A surface Hf atom (bonded to 6 O, and to N of the adsorbate; 1.9 Å below the adsorbate-free surface's top heavy atom) beside intact adsorbed Hf(NMe2)4 on hydroxylated monoclinic (-111) HfO2 with surface densities of 2.3 × 10¹⁴ cm⁻² terminal OH, 2.3 × 10¹⁴ cm⁻² bridging OH and 2.3 × 10¹⁴ cm⁻² H2O (surface coverage 0.76 nm⁻²) was studied in HSE06 ΔSCF on r²SCAN+rVV10 geometries (remark: its lab check passed, but had no case like this; its calibration, in a metal, may not carry over; at best metastable, as a reacted form is lower; a bond of the surface opens; less sure for a transition metal in a compound), where its Hf 4f7/2 binding energy (referenced to the vacuum level of the adsorbate-free surface, calibrated to one measured line) equals 20.93 eV.